First-principles data

| crystal | space group | system | method | remark | result |
|---|---|---|---|---|---|
| Ba2Ti6O13 | C2/m, #12 | - | r2SCAN+U+rVV10 | - | flatness of the Wulff polyhedron 1.16; percentage of total facet area from the dominant form in the equilibrium morphology 21 %; ⟨γ⟩_Wulff 1.16 J m⁻²; formation energy at a particle size of 5 nm -3.234 eV/atom |
| Th2FeNiSb2 | I-42d | - | r2SCAN+rVV10 | - | crystallographic density D_x 9.96 g/cc; energy relative to the most stable decomposition products 191 meV per atom; cohesive energy 5.31 eV/atom |
| Fe2GeAs | P21/c | (11-1) surface | r²SCAN | - | specific surface energy 1.2 J m⁻² |
| RhIr3Si2 | P-4m2 | (201) surface | r²SCAN | - | specific surface energy 2.3 J m⁻² |
| GdCu2O4 | C2/c, #15 | - | r2SCAN+U | - | crystallographic density D_x 7.41 g/cc; energy relative to the most stable decomposition products -42 meV per atom |
| Al6As4S3 | Cmc2_1, #36 | - | r2SCAN+rVV10 | - | net spin moment 0.0 μB/atom |
| HfCo2Si2 | I4/mmm, #139 | - | r²SCAN | - | formation energy from the elements -0.7 eV/atom |
| MnTi4GeO12 | Cmmm | - | r2SCAN+U | - | net spin moment 0.0 μB/atom |
| SrSbO3 | P2_1/c, #14 | - | r²SCAN | - | volume 14 Å^3/atom |
| CuAu2O4 | I4_1/a, #88 | (211)-oriented surface | r2SCAN+U+rVV10 | may be polar | specific surface energy 1.5 J m⁻² |
| MgBe2Te3 | Cmc2_1, #36 | carriers: holes | HSE06 with spin-orbit coupling where it matters, at 300 K | - | HSE06 density-of-states hole mass m_dh 0.51 m₀ |
| high-temperature yttrium borate | C2/c, #15 | - | HSE | - | calculated energy gap 6.9 eV |